Boltzmann equation in r2SCAN+rVV10 run on WMoSe2S2 (P-6m2), temperature: 300 finished: κl,avg (300 K, phonon BTE, r2SCAN) = 59.55 W/(m K), lattice thermal conductivity along the least conductive direction at 300 K (dispersion-corrected r2SCAN) = 2.45 W/(m K), lattice thermal conductivity anisotropy ratio κ_max/κ_min at 300 K (BTE, r2SCAN) = 36.01, mean fractional phonon linewidth ⟨Γ/ω⟩ at T = 300 K from vdW-corrected r²SCAN = 0.2 %, fraction of the phonon thermal conductivity carried by interband tunneling at 300 K (r2SCAN BTE) = 0.00 %
r²SCAN run on cubic ScMgAu2 (Fm-3m, no. 225) finished: volume = 18.3 A^3/atom
r2SCAN+DMFT at 600 K, paramagnetic run on rhombohedral VW6O12 (R3, no. 146), double counting: following, kelvin: 600 finished: DMFT bandgap Eg in the PM phase = 1.9 eV, largest dynamically screened local magnetic moment along a single axis in the paramagnetic phase (DMFT) = 2.86 Bohr magnetons, largest instantaneous local magnetic moment along one axis from DMFT = 2.97 Bohr magnetons
r²SCAN run on (102)-oriented triclinic CuGaGeSiAs2P2 surface (P1, no. 1) (remark: may be polar) finished: surface energy σ = 0.86 J/m²
PBEsol run on hexagonal ZrTcGe (P-62m, no. 189) finished: theoretical band gap = 0.00 eV
Boltzmann equation in PET-MAD, on a structure that the potential relaxed and DFT didn't run on Cu2ZnGeS4 (I-4), temperature: 300 finished: fractional contribution of the wave-like channel to κph at T = 300 K from the BTE using a machine-learning potential (MLP) = 2.40 %, fractional four-phonon scattering rate Γ4/Γ_tot of heat-carrying phonons at 300 K from the Boltzmann transport equation (BTE) using an ML interatomic potential = 13.9 %, thermal-conductivity-weighted median phonon mean free path at 300 K from the BTE with a machine-learning interatomic potential = 140.8 nm, κL along a at 300 K (MLIP, BTE) = 6.44 W/(m K), κ_lat along the b axis at 300 K from the phonon Boltzmann equation with a machine-learned potential = 6.44 W/(m K), lattice thermal conductivity along the c axis at 300 K (BTE, MLIP) = 6.46 W/(m K)
r2SCAN+rVV10 run on GaAl3P4 (P3m1) finished: theoretical density = 2.80 g/cc, formation energy with respect to competing phases = 8 meV/atom, crystal binding energy relative to isolated atoms = 4.22 eV/atom
r²SCAN run on Hf5N4 (I4/m) finished: formation energy per atom = -1.74 eV/atom